Simulation summary

Formula	Space group	System	Functional	Result	measured
CdTiBr$_{6}$	R$\bar{3}$	-	DFT (PBEsol)	elastic modulus C$_{13}$ 17.45 GPa; elastic modulus C$_{33}$ 53.10 GPa; elastic modulus C$_{44}$ 15.16 GPa; Poisson's ratio (Hill) 0.261; polycrystalline P-wave velocity 3.016 km s⁻¹; shear sound speed (polycrystalline) 1.716 km s⁻¹	-
LaTaSi	P4/nmm	-	DFT (PBEsol)	Hill-averaged shear modulus G$_{H}$ 24.25 GPa; Hill Young's modulus E$_{H}$ 66.03 GPa; elastic modulus C$_{11}$ 124.0 GPa; elastic modulus C$_{12}$ 111.4 GPa; elastic modulus C$_{13}$ 42.83 GPa; elastic modulus C$_{33}$ 102.5 GPa	-
ordered Rb$_{0.5}$K$_{0.5}$CaAs	P4mm	-	DD-RSH-CAM	computed bandgap energy 2.23 eV	-
ZrS$_{2}$	Fd$\bar{3}$m	-	WC	computed bandgap energy 0.24 eV	ZrS2 (phase not stated): band gap 1.7 eV (bulk)
LaYGaZn	F-43m	on the lattice of LaYGaAl	HSE06 hybrid DFT	DOS within ~0.2 eV of E$_{F}$ 0.536 states/eV per atom; avg. Fermi velocity v$_{F}$ 4.293 10⁵ m/s	-
ordered CsCuTe$_{0.75}$Se$_{0.25}$	Cm	-4.5% [100] uniaxial strain, lateral dimensions fixed	DD-r²SCANH	computed bandgap energy 3.23 eV	-
NbW$_{4}$RuC$_{6}$	P$\bar{6}$m2	-	DFT (PBEsol)	resistivity ρ at 300 K 36.1 uOhm cm	-
ordered Cd$_{0.5}$Hg$_{0.25}$Zn$_{0.25}$S	R3m	-	PET-OMat-S (machine-learned potential)	lowest optical phonon frequency at Γ (imaginary shown as negative) 27.16 cm⁻¹	-
InHCl	I4/mmm	at 6 GPa	GW (G0W0@r²SCAN)	computed lowest direct band-gap energy E$_{dir}$ 3.763 eV	-
SrPbF6	Fm-3m	on the lattice of SrThF6	r2SCAN meta-GGA	lowest optical phonon frequency at Γ (imaginary shown as negative) 77.24 cm⁻¹; ⟨ε$_{∞}$⟩ 1.851; zero-frequency electronic refractive index (directional average) 1.361; optical anisotropy Δn (n$_{e}$ − n$_{o}$) 0.000	-
AlBN2	Pc	+1% uniaxial strain along [001]	r²SCAN+rVV10	maximum distance from Al to its first-shell neighbors 1.945 Å; average Poisson strain -0.237 %	-
ordered SrLuCuSe$_{1.5}$S$_{1.5}$	Cm	under uniaxial strain of +1.5% in the [010] direction	DFT (PBEsol)	strain energy E$_{s}$ 1.749 meV per atom; uniaxial stress (+ tensile, − compressive) 1.725 GPa	-